First-principles data

Task: estimate the ωB97M-V//ωB97X-D3(BJ) result for the gas-phase dissociation SnMe3(Me-amd)⁺ → SnMe2(Me-amd)⁺ + CH3 (Me-amd: N,N'-dimethylacetamidinato) (remark: not checked against measurements).
Answer: ΔE_diss(0 K) 0.58 eV

Q: What does scalar-relativistic PBE0 give for an isolated pair of neutral Br and Ba atoms (lowest electronic state found, relative to the separate atoms) (remark: not checked against measurements)?
A: The pair interaction energy at an interatomic distance of 0.7 Å is 953.1 eV, the pair interaction energy at an interatomic distance of 0.8 Å is 578.7 eV, the pair interaction energy at an interatomic distance of 0.9 Å is 368.0 eV, the pair interaction energy at an interatomic distance of 1 Å is 245.1 eV, the pair interaction energy at an interatomic distance of 1.1 Å is 168.1 eV and the pair interaction energy at an interatomic distance of 1.2 Å is 116.4 eV.

Task: estimate the rev-vdW-DF2 result for the reaction Mo((CH3)3CN)(N(CH3)2)2* → Mo(N(CH3)2)2* + (CH3)3CN* on Mo/N-terminated β-Mo2N(001) (remark: this method missed its lab check; the program warned about an electronic state; the barrier may be too low, as DFT didn't follow the whole path).
Answer: transition-state energy relative to the adsorbed reactant 1.03 eV

Q: What does r2SCAN + spin-orbit coupling give for LaAuAl in Pnma (r2SCAN structure, axes b < c < a)?
A: The Fermi velocity averaged over the Fermi surface is 3.09 ×10⁵ m/s.

Q: What does r2SCAN give for InP (F-43m) with Se on 6.25% of the P sites (1.2×10²¹ cm⁻³) (periodic array of neutral dopants, at the undoped r2SCAN+rVV10 lattice, no spin-orbit coupling) (remark: not checked against measurements)?
A: The rigid-band E_F − E_CBM of the pure host at equal electron concentration is 1.031 eV and the DOS at the Fermi level in the rigid-band approximation (undoped host, same electron density) is 7.6e+21 per eV per cm³.

Q: What does r2SCAN+rVV10 give for the reaction PH3(g) → PH2* + H* (dissociative adsorption) at two neighbouring rebonded atoms at a step's foot (bare Si and bare Si) on otherwise H-covered Si(001)-2×1 with rebonded SB steps (4.73 nm² cell) (remark: not checked against measurements)?
A: The ΔE_ads before reaction (negative if bound) is -0.96 eV and the E_rxn (product vs. separated reactants) is -2.59 eV.

Task: estimate the ωB97M-V//ωB97X-D3(BJ) result for gaseous CuH2 (name: copper dihydride) (remark: spin-contaminated).
Answer: proportion of H 1s character in the vertically ionised molecular orbital 69 %, proportion of Cu 3d character in the vertically ionised molecular orbital 24 %, ionized-orbital character not attributable to occupied free-atom shells (vertical ionization) 5 % and root-mean-square orbital radius r_rms of the electron removed by vertical ionization 1.5 Å

Task: estimate the B3LYP-D4/C-PCM result for the second transition state in the aqueous cleavage of the Si-O bond of Si(OH)-O at a corner of the cage Si4O6, whose other corners bear H (a cluster model of SiO2) by HF (3 further explicit waters, etchant at 1 mol/L, associative path; at this point: Si-O breaks and H transfer).
Answer: Si(central)–O(leaving) bond length 2.109 Å and unsigned wavenumber of the imaginary mode 617 cm⁻¹

Q: What does PBEsol on HSE06 geometries give for a Cu dopant on an In site in bixbyite diindium trioxide (charge 0, spin 1, on the In site with 6 O at a mean 2.18 Å, about S6 symmetry, nucleus: Cu with 6 O at 2.05 to 2.06 Å, part of the defect and with the most spin) (remark: not checked against measurements)?
A: The ⁶³Cu NQCC (eQV_zz/h) is 3.63 MHz.

Q: What does RPBE + defect scattering theory give for a Pt dopant on a Si site in ruthenium monosilicide in Pm-3m, no. 221 (remark: not checked against measurements; spin-orbit coupling would change it)?
A: The specific residual resistivity (dilute limit) is 32.5 μΩ cm per at.%.

Q: What does LAK give for Y2ReC2 in Pnma, no. 62 (after r2SCAN structural relaxation, unit cell with b < a < c)?
A: The ballistic conductance per unit area across the (001) plane is 0.234 ×10¹⁵ S/m², the ballistic conductance per unit area across the (100) plane is 0.341 ×10¹⁵ S/m², the ballistic conductance per unit area across the (010) plane is 0.248 ×10¹⁵ S/m², the ballistic conductance per unit area across the (110) plane is 0.312 ×10¹⁵ S/m², the ballistic conductance per unit area across the (101) plane is 0.303 ×10¹⁵ S/m² and the ballistic conductance per unit area across the (011) plane is 0.274 ×10¹⁵ S/m².

Q: What does r2SCAN-D4//ωB97X-D3(BJ) give for the gas-phase dissociative electron attachment e⁻ + RuCpMe → RuMe + Cp⁻ (remark: not checked against measurements)?
A: The reaction threshold energy from thermochemistry at 0 K is 2.10 eV.

Q: What does r2SCAN+rVV10 give for RuO4 adsorbed on a full inhibitor layer of 3-hexyne (bound by hexyne → C6H9* + ½ H2; 3.2 per nm²) on bare Ru(0001) surface (cell footprint 1.57 nm²) (remark: the adsorbed precursor is ionized, so this holds only at about one per cell)?
A: The shortest O–H distance between the molecule and an inhibitor (O in the molecule, H in the inhibitor) is 2.32 Å, the z-position of the precursor Ru relative to the top heavy atom of the undisturbed layer is 1.7 Å and the total Bader charge of the adsorbed molecule is -0.58 e.

Task: estimate the r2SCAN with half a core hole result for an O atom (neighbours Ga at 1.84 Å (which has 3 O), In at 2.12 Å (5 O), In at 2.13 Å (6 O); 2.94 Å from the defect) at an O vacancy (charge 0; the missing O was bonded to 2 Ga and 1 Zn; nearest metals Zn at 1.3 Å, Ga at 1.6 Å, Ga at 1.7 Å, Ga at 3.5 Å and In at 3.8 Å) in a-InGaZnO4 (low density, 4.75 g/cc) (1 eV line broadening, absolute energy scale set by the measured peak of ZnO) (remark: such values missed their lab check; a learned potential made the glass).
Answer: O K-edge onset energy (σ = 0.25 Mb) 531.59 eV, centre of gravity of the oxygen K-edge X-ray absorption spectrum over 528–548 eV 538.64 eV, oxygen K-edge absorption peak energy (1st of 4 peaks) 533.9 eV, energy of the 2nd of 4 peaks in the O K-edge XANES 536.6 eV, O K-edge photoabsorption peak location (no. 3 of 4) 538.2 eV and X-ray absorption peak energy E_p (O K edge, 4th of 4 peaks) 540.3 eV

Task: estimate the r2SCAN result for an O atom (bonded to 3 Ga; 2.36 Å from the defect) at interstitial H (charge -1; as H on metal; nearest metals Ga at 1.6 Å, Ga at 2.4 Å, Ga at 2.9 Å, Ga at 3.0 Å and Zn at 3.1 Å) in amorphous GaZnO_x (Ga/Zn = 5/1) (remark: such values missed their lab check; a learned potential made the glass; usually not the lowest form at this charge; the sign means little, as η is near 1).
Answer: ¹⁷O QCC (C_Q) 5.99 MHz and asymmetry parameter of the nuclear quadrupole interaction 0.91

Task: estimate the r2SCAN result for H at the Σ5 (210)[001] symmetric tilt grain boundary in fcc Rh (interstitial, 3.1 solute atoms per nm²).
Answer: shortest H-Rh contact 1.85 Å, Bader charge q_B of the H impurity -0.09 e and Δδ_n (normal expansion, relative to clean GB) 0.04 Å